DFT results

## Pnma Ca2Ge(001) on Pna21 CdP2(100)
r2SCAN+rVV10 results
work of separation W_sep: 1.12 J m-2
shortest interatomic distance across the interface: 2.46 Å
interfacial dipole energy: -1.24 eV